Simulation summary

GGA-PBEsol run on AuSbO2 in P2_1/m finished: density = 9.213 g/cm³, mean distance to the nearest neighbour = 2.048 Å, lattice constant a = 6.266 Å, lattice constant b = 3.339 Å, lattice constant c = 6.499 Å, β of the conventional cell = 111.6 °
AM05 run on LuPd in Cmcm, on the lattice of YPd finished: density of states within about 0.2 eV of the Fermi level = 0.632 states/eV per atom, mean Fermi velocity = 5.269 10⁵ m/s
rSCAN run on Mo5Ta4 in P-3m1 (remark: doubtful: it includes the strain energy of another functional's geometry) finished: formation energy = -0.20 eV per atom
r²SCAN run on Y4AgIn in P4/mmm finished: resistivity from phonons at 300 K (in the basal plane) = 87.57 μΩ cm, resistivity from phonons at 300 K (along c) = 232.1 μΩ cm, electron-phonon coupling constant λ = 0.771, electrons' mean free path at 300 K = 2.121 nm
OFR2 run on Si3Ge2Sn in I-4m2, under uniaxial strain of +1.2% in the [001] direction finished: volume = 22.9 Å³ per atom
r2SCAN+D3(BJ) run on Sn2ZrS5Se in P3m1, +1.6% (0001) biaxial strain, out-of-plane dimension fixed finished: mean distance to the nearest neighbour = 2.602 Å, shortest distance from Se to its first shell of neighbours = 2.687 Å, longest distance from Se to its first shell of neighbours = 2.687 Å
HSE run on NiSnGe in F-43m finished: volume = 17.6 Å³ per atom
rev-vdW-DF2 run on As2SSe2 in R-3m finished: bulk modulus = 40 GPa
r²SCAN run on Sn2GeSi in C2 (remark: without LO-TO splitting) finished: highest zone-center phonon = 432 cm⁻¹
HSE run on ScTaC2 in R3m finished: computed band gap = 0.00 eV
WC run on WYN3 in P2_1/m finished: computed band gap = 1.30 eV
HSE06+D3(BJ) run on ZrAl2N2 in R-3m finished: computed band gap = 0.00 eV
r²SCAN run on In3AlP3Sb in Pm, under uniaxial strain of +1.2% in the [100] direction finished: energy relative to the unstrained cell = 0.724 meV/atom, uniaxial stress, positive in tension = 0.742 GPa
PET-MAD-S 1.6 (machine-learned potential) run on InK2Br5 in C2 finished: formation energy = -1.62 eV per atom
SevenNet-l3i5 (machine-learned potential) run on SnMg2O4 in Imma finished: volume = 11.9 Å³ per atom
HISS run on Li3NbSe2Te2 in Cmm2 finished: computed band gap = 2.77 eV